First-principles data

Task: estimate the r²SCAN result for an O atom (of a hydroxyl; neighbours Zn at 1.94 Å (which has 4 O), Zn at 2.10 Å (5 O), In at 2.21 Å (5 O); H at 1.060 Å; 1.06 Å from the defect) at interstitial H (charge -1; as a hydroxyl; nearest metals Zn at 2.1 Å, Zn at 2.3 Å, Ga at 2.3 Å, In at 2.7 Å and In at 3.0 Å) in a-InGaZnO (In:Ga:Zn = 2:1:1) (remark: not checked against measurements; a learned potential made the glass; it may ionize in a larger cell; metals trap two of the electrons, and in HSE06 such forms are almost never as stable as charge +1; without the cell's charged background, about 0.2 eV higher per unit of positive charge; with the core hole its sign may differ).
Answer: O 1s BE shift (initial state only) vs. mean O BE of the defect-free film -0.09 eV and initial-state ΔBE(O 1s) vs. the same atom without the defect 0.14 eV

Q: What does r²SCAN give for an O atom (bonded to 2 In and 1 Ga; 2.80 Å from the defect) at an O vacancy holding one H (charge -1; as H on metal; the missing O was bonded to 2 In and 1 Ga; nearest metals In at 1.8 Å, Ga at 2.1 Å, In at 2.4 Å, In at 3.5 Å and Ga at 3.5 Å) in melt-quenched amorphous InGaZnO4 (quench rate 270 K/ps) (remark: not checked against measurements; a learned potential made the glass; it may ionize in a larger cell; metals trap two of the electrons, and in HSE06 such forms are almost never as stable as charge +1; without the cell's charged background, about 0.2 eV higher per unit of positive charge; with the core hole its sign may differ)?
A: The O 1s BE shift (initial state only) vs. mean O BE of the defect-free film is -0.49 eV and the initial-state ΔBE(O 1s) vs. the same atom without the defect is -0.46 eV.

Q: What does r²SCAN give for an O atom (bonded to 1 In, 1 Ga and 1 Zn; 3.85 Å from the defect) at interstitial H (charge +1; as a hydroxyl; nearest metals In at 2.3 Å, In at 2.6 Å, In at 2.7 Å, In at 2.7 Å and Ga at 3.0 Å) in a-InGaZnO (In:Ga:Zn = 2:2:1) (remark: not checked against measurements; a learned potential made the glass; includes a lasting rearrangement of the glass; without the cell's charged background, about 0.2 eV higher per unit of positive charge; with the core hole its sign may differ)?
A: The O 1s BE shift (initial state only) vs. mean O BE of the defect-free film is -0.70 eV and the initial-state ΔBE(O 1s) vs. the same atom without the defect is -0.08 eV.

Q: What does r²SCAN give for an O atom (bonded to 3 In and 1 Ga; 2.98 Å from the defect) at an O vacancy holding one H (charge -1; as H on metal; the missing O was bonded to 2 In and 1 Ga; nearest metals Ga at 1.9 Å, In at 2.2 Å, In at 2.5 Å, In at 3.5 Å and In at 3.7 Å) in amorphous In-Ga-Zn oxide (In:Ga:Zn = 3:1:1) (remark: not checked against measurements; a learned potential made the glass; it may ionize in a larger cell; metals trap two of the electrons, and in HSE06 such forms are almost never as stable as charge +1; without the cell's charged background, about 0.2 eV higher per unit of positive charge; with the core hole its sign may differ)?
A: The O 1s BE shift (initial state only) vs. mean O BE of the defect-free film is 0.74 eV and the initial-state ΔBE(O 1s) vs. the same atom without the defect is 0.18 eV.

Q: What does r²SCAN give for an O atom (bonded to 3 Ga; 3.03 Å from the defect) at an O vacancy (charge 0; the missing O was bonded to 2 In and 2 Ga; nearest metals Ga at 1.8 Å, In at 1.8 Å, Ga at 2.2 Å, In at 2.8 Å and Ga at 3.5 Å) in amorphous In-Ga oxide (In:Ga = 1:2) (remark: not checked against measurements; a learned potential made the glass; includes a lasting rearrangement of the glass; with the core hole its sign may differ)?
A: The O 1s BE shift (initial state only) vs. mean O BE of the defect-free film is -0.44 eV and the initial-state ΔBE(O 1s) vs. the same atom without the defect is 0.18 eV.

Q: What does r²SCAN give for an O atom (bonded to 3 In and 1 Zn; 3.31 Å from the defect) at interstitial H (charge -1; as H on metal; nearest metals Zn at 1.7 Å, Zn at 1.7 Å, Zn at 1.8 Å, Zn at 2.8 Å and In at 3.2 Å) in amorphous indium zinc oxide with an atomic In:Zn ratio of 1:2 (remark: not checked against measurements; a learned potential made the glass; it may ionize in a larger cell; usually not the lowest form at this charge; without the cell's charged background, about 0.2 eV higher per unit of positive charge; with the core hole its sign may differ)?
A: The O 1s BE shift (initial state only) vs. mean O BE of the defect-free film is -0.16 eV and the initial-state ΔBE(O 1s) vs. the same atom without the defect is -0.10 eV.

Q: What does r²SCAN give for an O atom (bonded to 2 In, 1 Ga and 1 Zn; 3.85 Å from the defect) at interstitial H (charge -1; as a hydroxyl; nearest metals Ga at 2.4 Å, In at 2.5 Å, Ga at 2.8 Å, Ga at 2.9 Å and In at 3.0 Å) in amorphous In-Ga-Zn oxide (In:Ga:Zn = 1:2:1) (remark: not checked against measurements; a learned potential made the glass; it may ionize in a larger cell; metals trap two of the electrons, and in HSE06 such forms are almost never as stable as charge +1; includes a lasting rearrangement of the glass; without the cell's charged background, about 0.2 eV higher per unit of positive charge; with the core hole its sign may differ)?
A: The O 1s BE shift (initial state only) vs. mean O BE of the defect-free film is 0.04 eV and the initial-state ΔBE(O 1s) vs. the same atom without the defect is -0.21 eV.

Q: What does r²SCAN give for an O atom (bonded to 3 Ga; 3.11 Å from the defect) at an O vacancy (charge 0; the missing O was bonded to 3 Ga; nearest metals Ga at 1.1 Å, Ga at 1.7 Å, Ga at 2.6 Å, Ga at 3.1 Å and Ga at 3.5 Å) in amorphous Ga2O3 (remark: not checked against measurements; a learned potential made the glass; with the core hole its sign may differ)?
A: The O 1s BE shift (initial state only) vs. mean O BE of the defect-free film is 0.20 eV and the initial-state ΔBE(O 1s) vs. the same atom without the defect is 0.07 eV.

Q: What does r²SCAN give for an O atom (of a hydroxyl; neighbours Zn at 1.94 Å (which has 5 O), In at 2.11 Å (5 O); H at 1.017 Å; 1.02 Å from the defect) at interstitial H (charge +1; as a hydroxyl; nearest metals Zn at 2.3 Å, In at 2.4 Å, Ga at 2.5 Å, Zn at 2.7 Å and In at 3.0 Å) in a-InGaZnO (In:Ga:Zn = 4:2:3) (remark: not checked against measurements; a learned potential made the glass; includes a lasting rearrangement of the glass; without the cell's charged background, about 0.2 eV higher per unit of positive charge; with the core hole its sign may differ)?
A: The O 1s BE shift (initial state only) vs. mean O BE of the defect-free film is 0.10 eV and the initial-state ΔBE(O 1s) vs. the same atom without the defect is 0.61 eV.

Task: estimate the r²SCAN result for an O atom (bonded to 3 In and 1 Zn; 3.94 Å from the defect) at an O vacancy holding two H (charge 0; as two H on metals; the missing O was bonded to 4 In; nearest metals In at 2.2 Å, In at 2.2 Å, In at 2.2 Å, In at 2.3 Å and In at 3.7 Å) in a-InGaZnO (In:Ga:Zn = 4:1:1) (remark: not checked against measurements; a learned potential made the glass; includes a lasting rearrangement of the glass; with the core hole its sign may differ).
Answer: O 1s BE shift (initial state only) vs. mean O BE of the defect-free film 0.08 eV and initial-state ΔBE(O 1s) vs. the same atom without the defect 0.23 eV

Task: estimate the r²SCAN result for an O atom (bonded to 4 Zn; 2.76 Å from the defect) at an O vacancy holding two H (charge 0; as two H on metals; the missing O was bonded to 1 In and 3 Zn; nearest metals Zn at 1.9 Å, Zn at 2.1 Å, Zn at 2.2 Å, In at 2.3 Å and Zn at 3.0 Å) in amorphous indium zinc oxide with an atomic In:Zn ratio of 1:3 (remark: not checked against measurements; a learned potential made the glass; with the core hole its sign may differ).
Answer: O 1s BE shift (initial state only) vs. mean O BE of the defect-free film -0.45 eV and initial-state ΔBE(O 1s) vs. the same atom without the defect -0.09 eV

Q: What does r²SCAN give for an O atom (bonded to 1 Ga and 2 Zn; 3.58 Å from the defect) at interstitial H (charge -1; as a hydroxyl; nearest metals Ga at 2.5 Å, Zn at 2.5 Å, Ga at 2.6 Å, In at 3.0 Å and Zn at 3.4 Å) in a-InGaZnO (In:Ga:Zn = 1:3:2) (remark: not checked against measurements; a learned potential made the glass; metals trap two of the electrons, and in HSE06 such forms are almost never as stable as charge +1; without the cell's charged background, about 0.2 eV higher per unit of positive charge; with the core hole its sign may differ)?
A: The O 1s BE shift (initial state only) vs. mean O BE of the defect-free film is -0.45 eV and the initial-state ΔBE(O 1s) vs. the same atom without the defect is 0.02 eV.

Task: estimate the r²SCAN result for an O atom (bonded to 2 In, 1 Ga and 1 Zn; 3.76 Å from the defect) at interstitial H (charge +1; as a hydroxyl; nearest metals Zn at 2.3 Å, In at 2.3 Å, Zn at 2.4 Å, Ga at 2.7 Å and Zn at 3.0 Å) in amorphous In-Ga-Zn oxide (In:Ga:Zn = 2:1:3) (remark: not checked against measurements; a learned potential made the glass; without the cell's charged background, about 0.2 eV higher per unit of positive charge; with the core hole its sign may differ).
Answer: O 1s BE shift (initial state only) vs. mean O BE of the defect-free film 0.53 eV and initial-state ΔBE(O 1s) vs. the same atom without the defect 0.05 eV

Task: estimate the r²SCAN result for an O atom (bonded to 2 Ga and 2 Zn; 3.50 Å from the defect) at an O vacancy (charge +2; the missing O was bonded to 3 Ga; nearest metals Ga at 2.4 Å, Ga at 2.5 Å, Ga at 2.6 Å, Ga at 2.8 Å and Zn at 3.0 Å) in amorphous gallium zinc oxide with an atomic Ga:Zn ratio of 2:1 (remark: not checked against measurements; a learned potential made the glass; includes a lasting rearrangement of the glass; without the cell's charged background, about 0.2 eV higher per unit of positive charge; with the core hole its sign may differ).
Answer: O 1s BE shift (initial state only) vs. mean O BE of the defect-free film 0.02 eV and initial-state ΔBE(O 1s) vs. the same atom without the defect -0.07 eV

Task: estimate the r²SCAN result for an O atom (bonded to 1 In, 1 Ga and 1 Zn; to 2 In, 1 Ga and 1 Zn without the defect; 2.43 Å from the defect) at an O vacancy holding one H (charge -1; as H on metal; the missing O was bonded to 1 In, 1 Ga and 2 Zn; nearest metals In at 1.7 Å, In at 2.1 Å, Zn at 2.2 Å, Ga at 2.7 Å and Zn at 3.2 Å) in amorphous In-Ga-Zn oxide (In:Ga:Zn = 1:1:2) (remark: not checked against measurements; a learned potential made the glass; metals trap two of the electrons, and in HSE06 such forms are almost never as stable as charge +1; includes a lasting rearrangement of the glass; without the cell's charged background, about 0.2 eV higher per unit of positive charge; with the core hole its sign may differ).
Answer: O 1s BE shift (initial state only) vs. mean O BE of the defect-free film -0.15 eV and initial-state ΔBE(O 1s) vs. the same atom without the defect 0.44 eV

Task: estimate the r²SCAN result for an O atom (bonded to 1 Ga and 2 Zn; 3.30 Å from the defect) at interstitial H (charge -1; as a hydroxyl; nearest metals Zn at 2.2 Å, Zn at 2.4 Å, Zn at 2.4 Å, Ga at 2.6 Å and In at 2.9 Å) in a-InGaZnO (In:Ga:Zn = 1:1:4) (remark: not checked against measurements; a learned potential made the glass; it may ionize in a larger cell; metals trap two of the electrons, and in HSE06 such forms are almost never as stable as charge +1; without the cell's charged background, about 0.2 eV higher per unit of positive charge; with the core hole its sign may differ).
Answer: O 1s BE shift (initial state only) vs. mean O BE of the defect-free film -0.56 eV and initial-state ΔBE(O 1s) vs. the same atom without the defect -0.11 eV

Task: estimate the r²SCAN result for an O atom (neighbours Ga at 1.83 Å (which has 4 O), Ga at 1.83 Å (4 O), Zn at 2.05 Å (5 O)) in amorphous gallium zinc oxide with an atomic Ga:Zn ratio of 1:1 (melt-quench model no. 1, without defects) (remark: not checked against measurements; a learned potential made the glass).
Answer: O 1s BE shift (initial state only) vs. mean O BE of the defect-free film -0.05 eV

Q: What does r²SCAN give for an O atom (bonded to 3 In and 1 Ga; 3.97 Å from the defect) at interstitial H (charge +1; as a hydroxyl; nearest metals Zn at 2.4 Å, Ga at 2.5 Å, In at 2.6 Å, In at 2.9 Å and Ga at 3.0 Å) in amorphous In-Ga-Zn oxide (In:Ga:Zn = 3:2:1) (remark: not checked against measurements; a learned potential made the glass; without the cell's charged background, about 0.2 eV higher per unit of positive charge; with the core hole its sign may differ)?
A: The O 1s BE shift (initial state only) vs. mean O BE of the defect-free film is 0.40 eV and the initial-state ΔBE(O 1s) vs. the same atom without the defect is -0.01 eV.

Q: What does r²SCAN give for an O atom (bonded to 2 In and 1 Ga; 2.26 Å from the defect) at an O vacancy (charge +2; the missing O was bonded to 2 In, 1 Ga and 1 Zn; nearest metals Ga at 1.7 Å, Zn at 2.1 Å, In at 2.4 Å, In at 2.5 Å and In at 3.5 Å) in a-InGaZnO (In:Ga:Zn = 2:3:1) (remark: not checked against measurements; a learned potential made the glass; includes a lasting rearrangement of the glass; without the cell's charged background, about 0.2 eV higher per unit of positive charge; with the core hole its sign may differ)?
A: The O 1s BE shift (initial state only) vs. mean O BE of the defect-free film is 0.10 eV and the initial-state ΔBE(O 1s) vs. the same atom without the defect is 0.38 eV.